Calculated properties

An O atom (bonded to 2 In and 1 Zn; 3.28 Å from the defect) at interstitial H (charge +1; as a hydroxyl; nearest metals In at 2.6 Å, Ga at 2.6 Å, In at 2.7 Å, In at 3.1 Å and In at 3.2 Å) in amorphous In-Ga-Zn oxide (In:Ga:Zn = 2:1:3) was studied in r²SCAN (remark: such values missed their lab check; a learned potential made the glass; includes a lasting rearrangement of the glass), where its ¹⁷O quadrupolar coupling constant C_Q equals 4.84 MHz and its electric-field-gradient (EFG) asymmetry η equals 0.66. An O atom (bonded to 2 In, 1 Ga and 1 Zn; 2.60 Å from the defect) at an O vacancy with one H 2.3 Å away (charge -1; as H on metal; the missing O was bonded to 2 In and 1 Zn; the metals nearest to the vacant site are In at 1.6 Å, In at 1.8 Å, Zn at 2.3 Å, Zn at 2.8 Å and Zn at 3.3 Å) in amorphous mixed oxide of indium, gallium and zinc in the atomic proportions 2:1:2 was studied in LAK on r2SCAN geometries (remark: such values missed their lab check; a learned potential made the glass; metals trap two of the electrons, and in HSE06 such forms are almost never as stable as charge +1), where its ¹⁷O quadrupolar coupling constant C_Q equals -2.82 MHz. An O atom (bonded to 4 Zn; 3.49 Å from the defect) at interstitial H (charge +1; as a hydroxyl; nearest metals Ga at 2.5 Å, Zn at 2.6 Å, Zn at 2.9 Å, Zn at 2.9 Å and Zn at 3.0 Å) in amorphous Ga-Zn oxide (Ga:Zn = 1:5) was studied in r²SCAN (remark: such values missed their lab check; a learned potential made the glass), where its ¹⁷O quadrupolar coupling constant C_Q equals 2.05 MHz and its electric-field-gradient (EFG) asymmetry η equals 0.24. Within HSE06 on r2SCAN geometries, an O atom (bonded to 2 In and 1 Ga; to 1 In and 2 Ga without the defect; 1.81 Å from the defect) at an O vacancy with one H 3.7 Å away (charge -1; as H on metal; the missing O was bonded to 1 In and 2 Ga; the metals nearest to the vacant site are In at 1.5 Å, In at 2.0 Å, In at 2.4 Å, In at 3.3 Å and Ga at 3.3 Å) in amorphous In-Ga oxide (In:Ga = 1:1) (remark: such values missed their lab check; a learned potential made the glass; it may ionize in a larger cell; metals trap two of the electrons, and in HSE06 such forms are almost never as stable as charge +1) is found to have a ¹⁷O quadrupolar coupling constant C_Q of 5.46 MHz. An O atom (bonded to 4 Zn; 2.76 Å from the defect) at interstitial H (charge -1; as H on metal; nearest metals Zn at 1.7 Å, Zn at 1.7 Å, Zn at 2.9 Å, Zn at 3.1 Å and Zn at 3.2 Å) in non-crystalline In-Zn oxide of metal composition In:Zn = 1:5 was studied in r²SCAN (remark: such values missed their lab check; a learned potential made the glass; usually not the lowest form at this charge), where its ¹⁷O quadrupolar coupling constant C_Q equals 2.16 MHz and its electric-field-gradient (EFG) asymmetry η equals 0.89. An O atom (neighbours Zn at 1.90 Å (which has 3 O), Zn at 1.91 Å (3 O), Zn at 1.98 Å (5 O), In at 2.23 Å (5 O); 3.08 Å from the defect) at an O vacancy (charge +2; the missing O was bonded to 4 Zn; nearest metals Zn at 2.5 Å, Zn at 2.6 Å, Zn at 2.6 Å, Zn at 2.9 Å and Zn at 3.0 Å) in amorphous mixed oxide of indium, gallium and zinc in the atomic proportions 5:1:6 was studied in LAK on r2SCAN geometries (remark: such values missed their lab check; a learned potential made the glass; the sign means little, as η is near 1), where its ¹⁷O quadrupolar coupling constant C_Q equals 1.82 MHz and its electric-field-gradient (EFG) asymmetry η equals 0.79. Within r²SCAN, an O atom (bonded to 2 Ga; 3.01 Å from the defect) at interstitial H (charge -1; as H on metal; nearest metals Ga at 1.6 Å, Ga at 2.7 Å, Zn at 3.0 Å, Zn at 3.0 Å and Ga at 3.1 Å) in non-crystalline Ga-Zn oxide of metal composition Ga:Zn = 2:1 (remark: such values missed their lab check; a learned potential made the glass; usually not the lowest form at this charge) is found to have a ¹⁷O quadrupolar coupling constant C_Q of 5.25 MHz and an electric-field-gradient (EFG) asymmetry η of 0.82. An O atom (bonded to 2 In and 1 Ga; 3.92 Å from the defect) at interstitial H (charge -1; as a hydroxyl; nearest metals In at 2.6 Å, Ga at 2.7 Å, In at 2.8 Å, Ga at 2.8 Å and In at 2.8 Å) in amorphous In-Ga-Zn oxide (In:Ga:Zn = 2:2:1) was studied in LAK on r2SCAN geometries (remark: such values missed their lab check; a learned potential made the glass; metals trap two of the electrons, and in HSE06 such forms are almost never as stable as charge +1; includes a lasting rearrangement of the glass), where its ¹⁷O quadrupolar coupling constant C_Q equals 4.74 MHz. An O atom (bonded to 3 In and 1 Ga; 3.61 Å from the defect) at an O vacancy (charge 0; the missing O was bonded to 3 In and 1 Ga; nearest metals In at 1.7 Å, In at 2.0 Å, Ga at 2.4 Å, In at 2.7 Å and In at 3.6 Å) in non-crystalline In-Ga oxide of metal composition In:Ga = 3:1 was studied in HSE06 on r2SCAN geometries (remark: such values missed their lab check; a learned potential made the glass), where its ¹⁷O quadrupolar coupling constant C_Q equals -2.98 MHz. Within r²SCAN, an O atom (bonded to 3 Ga at 1.82 to 1.92 Å) in non-crystalline In-Ga oxide of metal composition In:Ga = 1:5 (non-defective cell, melt-quench realization 7) (remark: such values missed their lab check; a learned potential made the glass) is found to have a ¹⁷O quadrupolar coupling constant C_Q of 4.79 MHz and an electric-field-gradient (EFG) asymmetry η of 0.67. Within LAK on r2SCAN geometries, an O atom (bonded to 3 Ga; 3.37 Å from the defect) at an O vacancy (charge 0; the missing O was bonded to 3 Ga; nearest metals Ga at 1.4 Å, Ga at 1.7 Å, Ga at 2.3 Å, Ga at 3.3 Å and Ga at 3.4 Å) in amorphous Ga2O3 (remark: such values missed their lab check; a learned potential made the glass; includes a lasting rearrangement of the glass) is found to have a ¹⁷O quadrupolar coupling constant C_Q of 5.29 MHz. Within LAK on r2SCAN geometries, an O atom (bonded to 2 In and 1 Ga; 2.75 Å from the defect) at interstitial H (charge +1; as a hydroxyl; nearest metals Zn at 2.5 Å, In at 2.7 Å, In at 2.8 Å, In at 2.8 Å and In at 3.4 Å) in amorphous mixed oxide of indium, gallium and zinc in the atomic proportions 10:1:1 (remark: such values missed their lab check; a learned potential made the glass) is found to have a ¹⁷O quadrupolar coupling constant C_Q of 4.45 MHz. An O atom (bonded to 1 In and 3 Zn; 3.86 Å from the defect) at interstitial H (charge -1; as H on metal; nearest metals In at 1.8 Å, Zn at 1.9 Å, Zn at 2.1 Å, In at 2.9 Å and In at 2.9 Å) in amorphous In-Zn oxide (In:Zn = 1:2) was studied in LAK on r2SCAN geometries (remark: such values missed their lab check; a learned potential made the glass; usually not the lowest form at this charge), where its ¹⁷O quadrupolar coupling constant C_Q equals -2.92 MHz. An O atom (bonded to 2 In and 2 Zn; 3.34 Å from the defect) at an O vacancy holding one H (charge +1; as H on metal; the missing O was bonded to 1 In and 2 Zn; nearest metals Zn at 1.8 Å, In at 2.1 Å, Zn at 2.4 Å, Zn at 3.4 Å and Zn at 3.5 Å) in non-crystalline In-Zn oxide of metal composition In:Zn = 1:1 was studied in r²SCAN (remark: such values missed their lab check; a learned potential made the glass; the structure isn't a minimum in HSE06), where its ¹⁷O quadrupolar coupling constant C_Q equals 2.81 MHz and its electric-field-gradient (EFG) asymmetry η equals 0.72. An O atom (bonded to 3 In; to 4 In without the defect; 2.87 Å from the defect) at interstitial H (charge -1; as H on metal; nearest metals In at 1.9 Å, In at 1.9 Å, In at 3.2 Å, In at 3.2 Å and In at 3.5 Å) in non-crystalline In-Zn oxide of metal composition In:Zn = 5:1 was studied in HSE06 on r2SCAN geometries (remark: such values missed their lab check; a learned potential made the glass; usually not the lowest form at this charge; includes a lasting rearrangement of the glass), where its ¹⁷O quadrupolar coupling constant C_Q equals 3.22 MHz. An O atom (bonded to 3 In and 1 Zn at 1.97 to 2.36 Å) in amorphous mixed oxide of indium, gallium and zinc in the atomic proportions 2:3:1 (non-defective cell, melt-quench realization 6) was studied in HSE06 on r2SCAN geometries (remark: such values missed their lab check; a learned potential made the glass), where its ¹⁷O quadrupolar coupling constant C_Q equals -1.68 MHz.